DFT results

formula & symmetry & case & method & calculated minimum direct band gap [eV] & experimental value \\
\hline
GeSiO$_4$ & C2 & -4.5% uniaxial strain along [001], other dimensions held & HSE06@PBE & 6.229 & - \\
rutile TiO2 & P42/mnm & +3% uniaxial strain along [001] & HSE06 hybrid DFT & 3.344 & unstrained TiO2 (rutile, P42/mnm): smallest direct gap 3.2 eV \\
NbPO5 & P4/nmm & started as P4/n & DFT-LDA & 3.535 & - \\
SnGeSi$_2$O$_8$ & C2 & +1.6% uniaxial strain along [100] & GW (G₀W₀@PBE) & 6.285 & - \\
BaAl2SnO6 & I-42m & on the lattice of SrAl2SnO6 & r2SCAN meta-GGA & 1.549 & - \\
WMoS2Se2 & - & sheet & HSE06 hybrid DFT & 2.186 & - \\
SnSSe & P$\bar{3}$m1 & - & HSE06 hybrid DFT & 1.495 & - \\
CdTe & - & at 3 GPa & DFT (PBEsol) & 0.834 & CdTe (cubic, F-43m) at ambient pressure: band gap 1.45 eV \\